formula  symmetry  case  method  remark  result
orthorhombic hafnium dioxide (HfO₂)  Pca2₁  complex formed by Sc at the Hf position and the H interstitial, charge -1, spin 1/2, about C1 symmetry, nucleus: O with 4 Hf at 2.11 to 2.27 Å, 2.7 Å from the atom with the most spin  PBEsol on HSE06 geometries  this charge is never the stable one; the electron may be partly the host's own  ¹⁷O isotropic hyperfine coupling constant -15.7 MHz; ¹⁷O anisotropic hfi parameter (A∥ − a)/2 -7.52 MHz; Voronoi atomic spin population ρ 0.070 electrons
baddeleyite (zirconium oxide)  -  complex formed by Si at the Zr position and a vacancy on the O sublattice, charge -1, spin 1/2, on the O site with 3 Zr at a mean 2.09 Å, about C1 symmetry, nucleus: O with 3 Zr at 2.06 to 2.15 Å, 2.95 Å from the atom with the most spin  HSE06  -  ¹⁷O isotropic hyperfine coupling constant -12.4 MHz; ¹⁷O anisotropic hfi parameter (A∥ − a)/2 -1.14 MHz; ¹⁷O quadrupole coupling constant -0.87 MHz; asymmetry parameter η 0.52; Voronoi atomic spin population ρ 0.020 electrons; PAW-sphere s spin population of the atom 0.001 electrons
α-aluminium oxide  -  complex formed by La at the Al position and the Cu interstitial, charge +3, spin 1, about C1 symmetry, nucleus: O with 1 Cu at 1.91 Å and 4 Al at 1.95 to 2.11 Å, 1.91 Å from the atom with the most spin  PBEsol on HSE06 geometries  -  ¹⁷O isotropic hyperfine coupling constant -15.2 MHz; ¹⁷O anisotropic hfi parameter (A∥ − a)/2 -15.3 MHz; ¹⁷O quadrupole coupling constant -3.61 MHz; Voronoi atomic spin population ρ 0.173 electrons
HfSiO4  I41/amd  Y on Hf's site next to Y on Hf's site, charge 0, spin 1, about C2h symmetry, nucleus: O with 1 Si at 1.68 Å and 2 Y at 2.35 to 2.45 Å, with the most spin, mean of 2 alike  PBEsol on HSE06 geometries  -  ¹⁷O isotropic hyperfine coupling constant -7.90 MHz; ¹⁷O anisotropic hfi parameter (A∥ − a)/2 -34.0 MHz; ¹⁷O quadrupole coupling constant -6.64 MHz; Voronoi atomic spin population ρ 0.462 electrons